According to PET-OMat-S (machine-learned potential), Ag1 Au1 Ni2 Se8 (space group C2/m) (remark: without LO-TO splitting) has a highest zone-center phonon frequency of 251 cm⁻¹.

According to HSEsol, Au1 Cu1 O1 (space group P2₁/m) (-0.5% equibiaxial strain in (100)) has a calculated band gap of 1.43 eV.

According to r²SCAN, Cs1 Se3 (space group P1̄) (ε_[001] = +2.4%, uniaxial) has a mean electron effective mass of 1.06 electron masses.

At the rVV10 level, C₄H₅N₃O₂ (space group P1) (at a pressure of 2 GPa) shows a hole mass (harmonic mean over directions) of 1.333 m_e.

At the WC level, TiRu5Al4 (space group P4/mmm) (at 5 GPa) shows a density of states within about 0.2 eV of the Fermi level of 0.743 states/eV per atom.

According to PBEsol, F8 Hf1 In2 (space group C2/m) has a mean electron effective mass of 0.91 electron masses.

According to optB88-vdW, Nb1 Sn6 V2 (space group C222) has a net magnetic moment of 0.18 μB per atom.

At the PBEsol level, Fe3CoAl4 (space group P4/mmm) (at 8 GPa) shows a change in volume of -3.770 %.

According to r²SCAN, Ge1 O8 Sb2 Sr1 (space group C2/m) has a calculated band gap of 2.26 eV.

At the LDA level, LaGa2 (space group P6/mmm) shows a density of states within about 0.2 eV of the Fermi level of 0.605 states/eV per atom and a mean Fermi velocity of 4.237 10⁵ m/s.

At the MACE-MPA-0 (machine-learned potential) level, Co6 Ga1 Mn5 (space group Cmmm) shows a lowest optical phonon at the zone centre (negative if imaginary) of 119.3 cm⁻¹.

According to HSE06, As1 La4 P2 Se1 (space group P2/m) has an elastic Debye temperature of 310.9 K.

According to TASK, Ag2 Mg2 P4 Sr3 (space group P3̄m1) has a hole mass (harmonic mean over directions) of 0.195 m_e.

According to SCAN0, F8 Ga2 Pd1 (space group C2/m) (at a pressure of 1 GPa) has a calculated smallest direct gap of 4.015 eV.

At the SevenNet-0 (machine-learned potential) level, F6 Hf1 Nb1 (space group Fm3̄m) shows a volume of 19.0 Å³ per atom.

According to r²SCAN, Cu1 Sc2 Ti1 (space group P4/mmm) (ε_[001] = -0.5%, uniaxial) has a lattice constant a of 3.118 Å, a lattice constant c of 7.765 Å, a density of 4.428 g/cm³, a mean distance to the nearest neighbour of 2.878 Å, a shortest distance from Sc to its first shell of neighbours of 2.815 Å and a longest distance from Sc to its first shell of neighbours of 3.118 Å.